{"compound": "iPrOH adsorbed on bare Cu(111)", "system": "adsorbed without dissociation, 1.14/nm²", "method": "r2SCAN+rVV10", "shortest bond from adsorbate O to surface Cu [Å]": 2.18, "largest change in C-O bond length on adsorption [Å]": 0.026}